Computed values

With RPBE ΔSCF on r²SCAN+rVV10 geometries, we obtain for a C atom (in C6H5CoO; bonded to O and Co, and to Ti of the surface) of the adsorbed product of the step CoCp(CO)2 → Co(C5H5)(CO)* + CO* on bare TiN(100) surface (surface coverage 0.86 nm⁻²) (remark: not checked against measurements; the product may have lower forms) a core-level C 1s binding-energy shift (relative to C bonded to O and Co in gaseous CoCp(CO)2, after adding the adsorbate-free surface's work function) of -4.59 eV.

With HSE06 on r²SCAN geometries, we obtain for an O atom (bonded to 2 Ga and 2 Zn at 1.87 to 2.10 Å) in amorphous Ga-Zn oxide (Ga:Zn = 1:1) (defect-free, quenched sample 8) (remark: such values missed their lab check; a learned potential made the glass) a quadrupole coupling C_Q of ¹⁷O of -2.12 MHz.

Calculations on an O atom (bonded to 2 Ga and 1 Zn; to 3 Ga and 1 Zn without the defect; 3.29 Å from the defect) at interstitial H (charge -1; as H on metal; nearest metals Zn at 1.6 Å, Ga at 1.7 Å, Ga at 3.2 Å, Ga at 3.5 Å and Zn at 3.6 Å) in amorphous In-Ga-Zn-O (In:Ga:Zn = 2:3:1) with DFT-r2SCAN (remark: such values missed their lab check; a learned potential made the glass; usually not the lowest form at this charge; the sign means little, as η is near 1) yield a quadrupole coupling C_Q of ¹⁷O of 3.74 MHz and a field-gradient asymmetry η of 0.94.

Calculations on the reactant complex of the gas-phase protolysis Hf(N(CH3)2)4 + CH3OH → Hf(N(CH3)2)3(CH3O) + HN(CH3)2 (singlet) with r²SCAN-D4//ωB97X-D3(BJ) (remark: not checked against measurements) yield an enthalpy at 298 K relative to the separated reactants of -44.3 kJ/mol.

With HSE06 on r²SCAN geometries, we obtain for a Ga atom (bonded to 4 O; 3.17 Å from the defect) at interstitial H (charge -1; as H on metal; nearest metals Ga at 1.6 Å, Ga at 2.5 Å, Ga at 2.9 Å, Ga at 3.0 Å and Ga at 3.2 Å) in amorphous oxide of Ga and Zn in the atomic ratio 2:1 (remark: such values missed their lab check; a learned potential made the glass; usually not the lowest form at this charge) a quadrupole coupling C_Q of ⁷¹Ga of 18.8 MHz.

Calculations on W-doped cubic SrTiO$_3$ (Pm-3m) with 3.7% of the Ti sites substituted (6.2×10²⁰ cm⁻³) (neutral dopants on a regular lattice, r2SCAN cell of the dopant-free crystal, SOC off) with DFT-r2SCAN (remark: not checked against measurements) yield a shift on doping of the lowest level into which the valence band edge splits of -0.203 eV, a spectral weight of the lowest level into which the valence band edge splits of 15 %, a shift on doping of the second-lowest level into which the valence band edge splits of -0.048 eV and a spectral weight of the second-lowest level into which the valence band edge splits of 84 %.

With DFT-HSE06, we obtain for an interstitial platinum atom in 3C-SiC (F$\bar{4}$3m) (ground-state configuration along the migration path) (remark: a rival form or path lies close; not checked against measurements) a lowest principal value of the elastic dipole (positive if it expands the crystal) (charge +2, Fermi level at the valence band top) of 26.2 eV, a middle principal value of the elastic dipole (positive if it expands the crystal) (charge +2, Fermi level at the valence band top) of 27.3 eV and a highest principal value of the elastic dipole (positive if it expands the crystal) (charge +2, Fermi level at the valence band top) of 46.5 eV.

With DFT-r2SCAN, we obtain for an osmium dopant on an aluminum site in wurtzite AlN (net spin moment: 2 μB for charge +3, 1 μB for charge +2) a mass-weighted displacement ΔQ between the charge states (+3/+2) of 1.77 amu^½ Å and a largest displacement of an atom between the charge states (+3/+2) of 0.11 Å.

With transition-state theory on PBEsol, we obtain for a single Co adatom at an A step (with a square microfacet) of Pt(111) (remark: the same calculation in r2SCAN+rVV10 missed its lab check on barriers) a rate per path of hopping on the terrace (25 °C) of 4.5e+08 s⁻¹, a rate per path of hopping on the terrace (100 °C) of 2.7e+09 s⁻¹, a rate per path of hopping on the terrace (250 °C) of 2e+10 s⁻¹ and a rate per path of hopping on the terrace (400 °C) of 6.2e+10 s⁻¹.

With LC-ωPBE + transition-state theory with a kT/h prefactor, we obtain for a Si dangling bond (three C back bonds) near the interface of SiO$_2$ with the polar faces of 4H-SiC (0.8 Å into the 4H-SiC from interface 1, the Si face, (0001), of 4H-SiC against SiO2, total charge 0, reaction: Si• + H2S → Si-SH + H) (remark: one path at one site in one model; more than one step, with one saddle converged; not checked against measurements) a log10 of the zero-point-corrected forward rate per second (at 125 °C) of -6.1 and a log10 of the zero-point-corrected forward rate per second (at 400 °C) of 1.9.

Calculations on interstitial O near the interface of amorphous ZrO2 on amorphous Al2O3 (0.9 Å into the amorphous Al2O3 from interface 1, bonded to 2 Al + 1 Zr at charge +2, bonded to 3 Al at charge -2) with TASK (remark: one site in one model; the defect moves or rebonds away from this site; not converged with the cell's size; its depth differs with its charge; the same calculation in HSE06 missed its lab check) yield a transition level above valence band of amorphous ZrO2 (0/-2) of 1.60 eV.

With DD-PBE0 on HSE06 geometries, we obtain for Si on La's site next to interstitial H in hexagonal La2O3 (P-3m1) (charge +1, spin 1/2, about C1 symmetry, nucleus: La with 7 O at 2.34 to 2.75 Å, 6.74 Å from the atom with the most spin) (remark: this charge is never the stable one; probably depends on the cell's size) a net spin on the atom (in its Voronoi cell) of 0.005 electrons.